We ran DFT-r2SCAN on an O atom (bonded to 1 Ga and 3 Zn; 2.65 Å from the defect) at an O vacancy (charge 0; the missing O was bonded to 2 Ga and 2 Zn; nearest metals Ga at 1.5 Å, Ga at 1.7 Å, Zn at 2.5 Å, Zn at 2.6 Å and Ga at 3.3 Å) in amorphous GaZnO_x (Ga/Zn = 5/1) (remark: not checked against measurements; a learned potential made the glass; with the core hole its sign may differ) and found that its O 1s XPS binding energy shift (initial-state approximation) referenced to the mean of all O sites in the defect-free film is 0.38 eV and its initial-state O 1s core-level binding energy shift relative to the same atom in the defect-free structure is 0.29 eV. We ran transition-state theory on rev-vdW-DF2//r²SCAN+rVV10 on dicarbonyl(cyclopentadienyl)cobalt adsorbed on non-crystalline Si3N4 with 4.3 surface NH2 and 4.3 surface NH per square nanometer (1.16 nm² cell, gas at 10 Pa) (remark: not checked against measurements; one patch of a glass that a learned potential made; the slab has a lower form) and found that its lg θeq for molecular adsorption at 250 °C, with no reactions considered is -7.7. We ran HSE06 on r²SCAN geometries on an In atom (neighbours O at 2.07, 2.10, 2.11, 2.12 and 2.39 Å; nearest metal Ga at 3.08 Å; 6.15 Å from the defect) at an O vacancy holding one H (charge 0; as H on metal; the missing O was bonded to 3 Ga; nearest metals Ga at 1.8 Å, Ga at 2.0 Å, Ga at 2.7 Å, Ga at 3.1 Å and Ga at 3.4 Å) in amorphous InGaO_x (In/Ga = 1/5) (remark: not checked against measurements; a learned potential made the glass; this method's Ga and In couplings were 30 to 70% too small in two measured radicals; the isotropic part lacks core polarization; this form is never the stable one in HSE06) and found that its ¹¹⁵In hyperfine tensor average (Axx + Ayy + Azz)/3 is 185 MHz, its smallest-magnitude eigenvalue of the In-115 hyperfine matrix is 181 MHz, its middle eigenvalue of the In-115 hyperfine matrix (ordered by magnitude) is 183 MHz and its principal value of A(¹¹⁵In) with the largest magnitude is 191 MHz. We ran DFT-HSE06 on defect complex of an oxygen vacancy and an added fluorine atom near the a-HfO2/a-InGaZnO4 heterointerface (5.7 Å into the amorphous HfO2 from interface 1) (remark: one site in one model) and found that its net spin magnetic moment in charge state +1 is 0.00 Bohr magnetons, its distance from the F atom to its nearest bonded neighbor, Hf, in the +1 charge state is 2.075 Å and its IAO charge on the fluorine atom (q = +1) is -0.48 e. When carbon on the silicon site in 4H-silicon carbide [#186] (4H polytype, charge 0, C3v symmetry, local vibrational mode: the 2nd highest of 3, 2-fold degenerate, in a phonon gap) is calculated with RPBE at r²SCAN's lattice (remark: its lab check passed, but had no case like this), the harmonic frequency ω is 709 cm^-1. When the reaction Mo(MeCp)(CO)2(NO) → Mo(MeCp)(CO)2* + NO* (Mo(MeCp)(CO)2(NO) = dicarbonyl(methylcyclopentadienyl)(nitrosyl)molybdenum) on bare Mo(110) (1.12 nm² cell) is calculated with rev-vdW-DF2//r²SCAN+rVV10 (remark: r2SCAN+rVV10 missed its lab check on barriers), the saddle-point energy relative to the isolated reactants is -4.44 eV. When the gas-phase dissociative ionization e⁻ + PH2Et → PH2⁺ + C2H5 + 2 e⁻ is calculated with r²SCAN-D4//ωB97X-D3(BJ) (remark: not checked against measurements), the thermochemical reaction threshold ΔE(0 K) is 12.80 eV. We ran ωB97M-V//PBE0-D3(BJ) on the gas-phase reaction CH3Br → CH3 + Br and found that its bond strength as the dissociation enthalpy at T = 298 K is 285.4 kJ/mol, its ΔG (298 K, 1 bar) is 248 kJ/mol, its ΔG (500 K, 1 bar) is 222 kJ/mol and its ΔG (700 K, 1 bar) is 196 kJ/mol.